Computed values

Formula; Space group; System; Theory; Remark; Result
A15 AuNb3; -; Ca_Au, substituted fraction x = 1/8; HSE12s; -; density of states within about 0.4 eV of the Fermi level 0.970 states/eV per atom
Ti2NbHfO8; Pmm2, no. 25; N_O (site 8 of 8), substituted fraction x = 1/16; r2SCAN+D3(BJ); -; density of states within about 0.4 eV of the Fermi level 0.204 states/eV per atom
Pd4SiP; Fddd, no. 70; Ge_Si, substituted fraction x = 1/4; PBEsol; -; density of states within about 0.4 eV of the Fermi level 0.556 states/eV per atom
AlAg5; C2/m, no. 12; -; r²SCAN; -; density of states within about 0.4 eV of the Fermi level 0.256 states/eV per atom
HfZrAu2Ge4; P4mm; neutral Au-on-Hf antisite, 32-atom cell; AM05; -; density of states within about 0.4 eV of the Fermi level 0.411 states/eV per atom
ordered PtS0.25SeTe0.75; P1, no. 1; Bi_Se (site 4 of 4), substituted fraction x = 1/8; rVV10; doubtful: the average over energy may be far from the value at the Fermi level itself, and can even change the other way; density of states within about 0.4 eV of the Fermi level 0.357 states/eV per atom
WNb2S4Se2; -; 2D sheet; r²SCAN; -; density of states within about 0.4 eV of the Fermi level 0.604 states/eV per atom
Al4Cu5; I4/mmm, no. 139; -; r²SCAN; -; density of states within about 0.4 eV of the Fermi level 0.284 states/eV per atom
L12 Cu3Pd; Pm-3m, no. 221; Sn_Pd, substituted fraction x = 1/8; HSE06; -; density of states within about 0.4 eV of the Fermi level 0.198 states/eV per atom
GaNi14Mo; P4/mmm, no. 123; -; LDA; -; "density of states within about 0.4 eV of the Fermi level 1.481 states/eV per atom; spin polarisation near the Fermi level -26.78 %; largest spin moment on one atom 0.614 μB"
Nb12TaSb3; Pmmm, no. 47; Sb_Nb[0] (site 2 of 5), 32-atom supercell; HSE06; doubtful: the average over energy may be far from the value at the Fermi level itself, and can even change the other way; density of states within about 0.4 eV of the Fermi level 0.521 states/eV per atom
MoW2Nb; Fm-3m, no. 225; Ta_Nb, dopant: Ta, 12.5%; r²SCAN; -; density of states within about 0.4 eV of the Fermi level 0.447 states/eV per atom
V3Al; Pm-3n; -; r²SCAN; -; "density of states within about 0.4 eV of the Fermi level 1.208 states/eV per atom; spin polarisation near the Fermi level -14.44 %; largest spin moment on one atom 0.478 μB"
Ni5RhTi6; C2/m, no. 12; -; BEEF-vdW; -; density of states within about 0.4 eV of the Fermi level 1.168 states/eV per atom
AuPtBaAs2; P4/nmm, no. 129; N_i[0], 30-atom supercell; PBEsol; -; density of states within about 0.4 eV of the Fermi level 0.339 states/eV per atom
CoRhW2; I4/mmm, no. 139; Al_Co, substituted fraction x = 1/8; PBEsol; -; density of states within about 0.4 eV of the Fermi level 0.645 states/eV per atom